Crystal & Space group & Theory & Remark & Magnetic moment [μB per atom] \\
\hline
MnFeO3 & No. 148 & r2SCAN+U & the magnetic order is undecided & 0.00 \\
MgCr4VS8 & P2/m & DFT-r2SCAN & - & 0.00 \\
Heusler LiAg2In & No. 225 & DFT-r2SCAN & - & 0.00 \\
CsSnIO6 & P312 & DFT-r2SCAN & - & 0.00 \\